Computed values

HSE06 on r2SCAN geometries predicts that an O atom (bonded to 2 Ga and 1 Zn; 2.69 Å from the defect) at an O vacancy (charge +2; the missing O was bonded to 1 In and 2 Ga; nearest metals Ga at 2.0 Å, In at 2.4 Å, Ga at 3.0 Å, Ga at 3.1 Å and Ga at 3.2 Å) in amorphous In-Ga-Zn oxide (In:Ga:Zn = 1:2:1) (remark: such values missed their lab check; a learned potential made the glass) has a ¹⁷O quadrupolar coupling constant C_Q of -5.15 MHz.
r2SCAN+rVV10 gives SnS-type PbGeTe₂ monolayer, GeTe side up and PbTe side down (uniform ferroelectric switching at fixed lattice constants, s = path length over every atom) (remark: not checked against measurements) a ferroelectric displacement of the metal ions along armchair at s = 0.81 Å of -0.23 Å, a ferroelectric displacement of the metal ions along armchair at s = 0.93 Å of -0.29 Å and a ferroelectric displacement of the metal ions along armchair at s = 1.03 Å of -0.33 Å.
LAK on r2SCAN geometries predicts that a Zn atom (bonded to 4 O; 2.47 Å from the defect) at interstitial H (charge -1; as a hydroxyl; nearest metals Zn at 2.5 Å, Zn at 2.5 Å, Zn at 2.8 Å, Zn at 2.9 Å and Ga at 3.0 Å) in Ga-Zn-O in the amorphous phase (Ga:Zn at. ratio 1:5) (remark: such values missed their lab check; a learned potential made the glass; metals trap two of the electrons, and in HSE06 such forms are almost never as stable as charge +1; includes a lasting rearrangement of the glass) has a ⁶⁷Zn NMR quadrupolar coupling parameter C_Q of 15.2 MHz.
r2SCAN+rVV10 predicts that the reaction O-Zr(NMe2)3* → O-ZrH(NMe2)2* + MeN=CH2 (β-hydride elimination; following O-H* + Zr(NMe2)4 → O-Zr(NMe2)3* + HNMe2; the grafted Zr is bonded to two O of the surface) on (1̄11) surface of monoclinic ZrO₂, hydroxylated with 4.5 bridging OH per nm² (in-plane supercell area of 1.33 nm²) has a highest occupied orbital energy E_HOMO of the unreacted slab (vacuum level at zero) of -4.98 eV, an E_LUMO − E_vac of the slab before reaction of -1.84 eV and a change in outward dipole moment per cell from the initial surface to the transition state of 0.16 e Å.
r²SCAN gives the complex formed by silicon replacing aluminum and silicon replacing aluminum (Si_{Al}–Si_{Al}) in aluminium arsenide (AlAs) (charge 0, Cs symmetry, local vibrational mode: the 6th highest of 6 found about its light atoms, in a phonon gap) (remark: its lab check passed, but had no case like this; the defect has a further local mode, which wasn't calculated) a harm. freq. of 240 1/cm and a harmonic vibrational frequency ω after ²⁸Si-to-³⁰Si isotopic substitution of the defect's two Si atoms of 235 1/cm.
HSE06 on r2SCAN geometries predicts that an In atom (bonded to 6 O at 2.11 to 2.37 Å) in In-Ga-O in the amorphous phase (In:Ga at. ratio 1:2) (quenched sample no. 7, free of defects) (remark: such values missed their lab check, which had only other elements; a learned potential made the glass) has a quadrupole coupling constant C_Q of ¹¹⁵In of 263 MHz.
optB86b-vdW on r2SCAN geometries gives tungsten diffusing interstitially in dipalladium silicide (Pd₂Si) (P6̄2m, no. 189) (remark: not checked against measurements; a lower, disordered structure isn't counted; the whole cell distorts, so it may depend on the cell's size) an in-plane migration barrier, (001) plane of 1.91 eV, a migration barrier in all three dimensions of 2.30 eV and a solution energy at the highest saddle point, relative to bulk W of 4.70 eV.
GGA-PBEsol predicts that the band of the antisymmetric C-H stretch of CH3 bonded to N (the lower in wavenumber of 2 such; 2 modes per cell) at the reacting site after the step N-H* + Mo(NtBu)2(NMe2)2 → N-Mo(NtBu)2(NMe2)* + HNMe2 on β-phase Si₃N₄ (0001) surface with areal densities of 6.0 NH₂/nm² and 6.0 NH/nm² (in-plane cell area of 1.5 nm²) (remark: such values missed their lab check in r2SCAN+rVV10; the product may have lower forms) has an intensity-weighted band center in the harmonic approximation of 2915 1/cm.
r2SCAN + T-matrix and Boltzmann transport predicts that nitrogen replacing oxygen (N_{O}) in monoclinic hafnium(IV) oxide (3-fold O site, q = +4, 1 unpaired electron, N displaced off the site like an interstitial adjacent to a vacancy, without free-carrier scattering, 1e20 cm⁻³, averaged over crystal directions) (remark: this method missed its lab check on dopants that give free carriers; the defect's scattering is probably a little low; leaves out scattering by the defect's spin or reorientation; the host's anharmonic force constants fit less well than usual) has a phonon heat conductivity at a temperature of 200 K of 13.4 W/m·K, a phonon heat conductivity at a temperature of 400 K of 7.55 W/m·K and a phonon heat conductivity at a temperature of 600 K of 5.45 W/m·K.
GGA-PBEsol predicts that the band of the rock of CH3 bonded to O (2 modes per cell) at the reacting site before the step OMe* → O* + CH3* (earlier: OMe is adsorbed alone) on clean Rh(111) surface (in-plane cell area of 1.0 nm²) (remark: not checked against measurements) has an IR intensity per cell with the field normal to the surface of 0.0 km/mol.
ωB97M-V//ωB97X-D3(BJ) predicts that the pre-reaction complex for the gas-phase abstraction reaction ReF₆ + CH₃ → ReF₅ + CH₃F (total spin 1) (remark: not checked against measurements; strong spin-orbit coupling is left out) has a H − H(separated reactants) at 298 K of 0.3 kJ/mol.
r²SCAN gives a single interstitial Ru atom in a-La₂O₃ (in charge state +3, EF = (E_VBM + E_CBM)/2, averaged over the most favourable site per cell) (remark: not checked against measurements; a learned potential made the glass; the glass settled further in some cells) a dissolution energy relative to bulk Ru of 0.94 eV.
optB88-vdW//rev-vdW-DF2 gives SiH3N(CH3)2 adsorbed on Si-terminated CoSi2(111) precovered with 5.4 Co per nm² (1.12 nm² cell) (remark: the same calculation in rev-vdW-DF2 missed its lab check on clean surfaces; an adsorbed state may be short-lived; it may split as it lands) an adsorption energy ΔE_ads (exothermic negative) of -2.85 eV.
DFT-LDA gives aluminum and tungsten co-doped ZrO₂, antipolar orthorhombic phase (Pbca), at 12.5% and 6.25% of cation sites, respectively (no applied stress, one SQS realization with cell contents Zr₂₆Al₄W₂O₆₄) (remark: not checked against measurements) a smallest of the three pseudocubic lattice parameters of 4.928 Å, an intermediate axis length of the pseudocubic unit cell of 4.989 Å and a longest cell edge in the pseudocubic setting of 5.151 Å.
r2SCAN with half a core hole predicts that an O atom (neighbours In at 2.06 Å (which has 6 O), In at 2.07 Å (5 O), In at 2.13 Å (5 O)) in In-Zn-O in the amorphous phase (In:Zn at. ratio 5:1) (melt-quench model no. 6, without defects, 1 eV smearing, energy calibration from the experimental ZnO peak position) (remark: such values missed their lab check; a learned potential made the glass) has a photon energy at which the O K-edge absorption cross section first reaches 0.25 Mb of 531.20 eV, a centroid energy of the O K-edge absorption spectrum between 528 and 548 eV of 538.38 eV, a X-ray absorption peak energy Ep (O K edge, 1st of 2 peaks) of 533.8 eV and an energy of the 2nd of 2 peaks in the O K-edge XANES of 536.9 eV.
r²SCAN predicts that an O vacancy with added H and F near the interface of monoclinic HfO2(001) on amorphous SiO2 (interface 1, 0.7 Å deep in the monoclinic HfO₂) (remark: one site in one model; shallow levels aren't counted) has a preferred charge state with EF at the top of the valence band of monoclinic HfO₂ of 2 e and a stable q for EF = CBM of monoclinic HfO₂ of 0.00 e.